Calculated properties

NiCo3O7 in P-1, gap: HSE06, wavelength: 365, period: 100, width: 30, height: 150 | Meep, on r2SCAN | wire-grid polarizer extinction ratio at 365 nm: 23.8 dB | wire grid polarizer transmission (365 nm): 66 %
PdSnSe in Pca2_1 | Meep, on r2SCAN | wire-grid polarizer extinction ratio at 365 nm: 31.1 dB | wire grid polarizer transmission (365 nm): 67 %
MgTaVPt3Ge3 in Cm | Meep, on r2SCAN with the gap of HSE06 | wire-grid polarizer extinction ratio at 365 nm: 48.9 dB | wire grid polarizer transmission (365 nm): 60 %
half-Heusler TaPtGa | Meep, on r2SCAN with the gap of HSE06 | wire-grid polarizer extinction ratio at 365 nm: 45.4 dB | wire grid polarizer transmission (365 nm): 63 %